Computed values

## amorphous HfO2 with 6.7 OH per nm², reaction HfCl4 → HfCl3* + Cl* at a full inhibitor layer of butyl(dimethylamino)dimethylsilane (bound by SiMe2(nBu)(NMe2) + H* → SiC6H15* + C2H7N; 2.5 per nm²), less one molecule per cell,, 1.19 nm² cell
HSE06-D3(BJ)//r2SCAN+rVV10 results
remark: not checked against measurements; an unconfirmed saddle; one patch of a glass that a learned potential made
saddle-point energy relative to the isolated reactants: -0.38 eV
activation barrier relative to the adsorbed state: 1.36 eV
change in transition-state energy due to the inhibitor (inhibited − uninhibited, most favorable site on each): 1.99 eV